Computed values

formula	case	theory	remark	result
Mn_5 on TiN(111):F, with F in all sites of the next N layer	adsorption only, no surface reaction	r2SCAN+rVV10	this method missed its lab check; a larger cell may hold a lower, longer shape; rests on an intact structure that is metastable against reacting with the surface; an idealized termination	energy of the heaped or upright form relative to the flat-lying form -0.85 eV
cubic diamond (C)	Be-B pair (Be(C)–B(C)), energetically preferred configuration in each charge state	r2SCAN	the pair may not be bound	relaxation volume in charge state -2 with the Fermi level at the valence band maximum 5.9 Å3; relaxation volume of the defect with charge -2, electron chemical potential at the CBM 4.3 Å3; ∂E^f/∂ε_biax, (001) plane, tensile ε > 0, q = -2, EF = VBM -297 meV/%; dE_f/dε for uniaxial stress ∥ [110] (ε > 0 in tension, q = -2, EF = E_VBM, min. over orientations) -180 meV/%; formation energy change per unit tensile strain under [110] uniaxial stress, highest value over orientations, q = -2, EF at the valence band maximum -113 meV/%
a-In–Ga–Zn–O with cation ratio In:Ga:Zn = 2:1:3	In atom (bonded to 4 O; to 5 O without the defect; 2.75 Å from the defect) at an O vacancy holding one H (charge +1; as H on metal; the missing O was bonded to 4 In; nearest metals In at 2.1 Å, In at 2.2 Å, In at 2.4 Å, In at 2.7 Å and Zn at 3.0 Å)	LAK on r2SCAN geometries	such values missed their lab check, which had only other elements; a learned potential made the glass	C_Q(¹¹⁵In) -294 MHz
HfO₂, tetragonal, S.G. P42/nmc, cation sites 3.12% Y and 3.12% P	fully relaxed Hf₃₀YPO₆₄ supercell, one special quasi-random structure	r2SCAN+rVV10	not checked against measurements; the tetragonal cell is distorted, and is tetragonal only on average; the cell is held, and may deform if free	mean optical dielectric constant 4.66